Calculated properties

r2SCAN gives Y2GeSb (space group Cmcm) a density of states within about 0.2 eV of the Fermi level of 0.333 states/eV per atom.

AM05 predicts that Hf_Ti^0 in tetragonal Hf2Ti2CN3 (space group P4/mmm) (relative to the pure elements, supercell of 32 atoms) (remark: doubtful: it includes the strain energy of another functional's geometry) has a defect formation energy of -0.2 eV.